Calculated properties

BaLaAuTe2Se (Cmcm, orthorhombic), electron carriers
functional: HSE06+SOC
Seebeck coefficient at 900 K and a carrier concentration of 1e+18 cm⁻³: -609 μV/K
Seebeck coefficient at 900 K and a carrier concentration of 1e+19 cm⁻³: -413 μV/K
Seebeck coefficient at 900 K and a carrier concentration of 1e+20 cm⁻³: -227 μV/K
Seebeck coefficient at 900 K and a carrier concentration of 1e+21 cm⁻³: -85 μV/K

TlTaWO6 (Ima2)
functional: r²SCAN
W rms displacement from equilibrium along a, ⟨u_a²⟩^(1/2), at 298 K: 0.074 Å
rms displacement of W along the b axis at 298 K: 0.069 Å
rms displacement of W along c at 298 K: 0.066 Å
O rms displacement from equilibrium along a, ⟨u_a²⟩^(1/2), at 298 K: 0.090 Å
rms displacement of O along the b axis at 298 K: 0.092 Å
rms displacement of O along c at 298 K: 0.092 Å

Ag5(BF4)F4 (I-4, tetragonal)
functional: r²SCAN
remark: without LO-TO splitting
highest optical phonon frequency at Γ: 1046 cm^-1

InCrTeO6 (P-31c, trigonal)
functional: r2SCAN+U and HSE06
optical permittivity ε_opt: 4.13
ε0 − ε∞: 6.57
optical index n: 2.03
birefringence δ: 0.170
normal-incidence reflectivity from ε∞: 0.116
electronic part of the polarisability (αel): 12.6 Å³ per formula unit

BaFeTeO6 (P312, trigonal)
functional: HSE
optical permittivity ε_opt: 4.32
optical index n: 2.08
birefringence δ: 0.432
normal-incidence reflectivity from ε∞: 0.123
electronic part of the polarisability (αel): 16.9 Å³ per formula unit

pyrite-type ZnSe2 (Pa-3)
functional: r²SCAN
single-axis rms displacement u_rms (Zn, 298 K): 0.133 Å
single-axis rms displacement u_rms (Se, 298 K): 0.091 Å

enargite-type Cu3SbS4
functional: r2SCAN+SOC
remark: The undoped crystal's own electrons and holes change the coefficient by 10 μV/K or more up to 10²⁰ per cm³ at 300 K, up to 10²⁰ at 600 K and up to 10²¹ at 900 K, and the second set's often at heavier doping and lower temperature too. Those values, of which some even have their sign reversed, hang on the gap, and on giving electrons and holes the same relaxation time. r2SCAN usually makes a gap too narrow. HSE06 gives these bands a gap of 0.49 eV
S (undoped, 300 K): -90 μV/K
S (undoped, 600 K): -45 μV/K
S (undoped, 900 K): -7 μV/K

AuSbO4 (Cc, monoclinic), temp. 300 K
functional: r²SCAN
frequency at 50% cumulative lattice thermal conductivity: 60 cm^-1
frequency at 90% cumulative lattice thermal conductivity: 132 cm^-1